Calculated properties

| Crystal | Space group | System | Theory | Strain energy [meV per atom] | Uniaxial normal stress (compression negative) [GPa] |
|---|---|---|---|---|---|
| InAl5As3P3 | No. 156 | -2.25% strain applied along the [11-20] axis | PBEsol | 3.940 | -2.506 |